DFT results

According to r²SCAN, silica in #20 has a frequency of the highest phonon mode of 1284 cm-1 and a frequency of the highest longitudinal optical (LO) mode at the Γ point of 1284 cm-1.